orthorhombic indium monosulfide (#58), start: r²SCAN / GW (G0W0@r2SCAN) / calculated energy band gap: 1.95 eV [experimental value: band gap 1.9 eV (orthorhombic)]
In3Pd2 (#164) / r²SCAN / volumetric mass density: 9.27 g/cc / energy above the convex hull of competing phases: -38 meV/atom / cohesive energy per atom: 3.63 eV/atom / D(E_F): 0.27 per eV per atom
RuSi2 (#64) / r2SCAN, quasi-harmonic to first order / r2SCAN-calculated average linear thermal expansivity at room temperature: 6.4 10⁻⁶/K / r²SCAN mean coefficient of linear thermal expansion (CLTE) between 300 and 1000 K: 7.3 10⁻⁶/K / Grüneisen γ (300 K, r²SCAN): 1.53 / constant-volume thermal pressure coefficient at room temperature from the r2SCAN functional: 3.79 MPa/K
Lu6Te2S (P21/c), (102) surface / r²SCAN / work function φ: 3.41 eV
olivine cobalt orthosilicate, (201) surface / r²SCAN (remark: may be polar) / γ_surf: 1.18 J/m²
Sr3GeO5 (#108) / r2SCAN+rVV10 / rigidity modulus: 55 GPa / modulus of elasticity in tension: 135 GPa
SnIn2ZnO6 (#146) / r²SCAN / bulk modulus B: 179 GPa
In3AsSe2S (#31) / r2SCAN+rVV10 / volumetric mass density: 5.09 g/cc / energy above the convex hull of competing phases: 36 meV/atom / cohesive energy per atom: 3.35 eV/atom
Ga2BaAs2 (#10) / r²SCAN / volumetric mass density: 5.44 g/cc / energy above the convex hull of competing phases: 22 meV/atom / cohesive energy per atom: 3.47 eV/atom [experimental value: Ga2BaAs2 (phase not stated): density 5.53 g/cm³ (200 K, calculated from X-ray cell)]
Ag2AlBS4 (I-4) / HSE / calculated energy band gap: 3.21 eV
Ga4Ag4Sr3 (#71) / r²SCAN / E_form: -0.30 eV/atom
ordered Cd0.75Zn0.25Se (#215) / perturbation theory (r2SCAN) / high-frequency dielectric constant used as input to AMSET: 6.5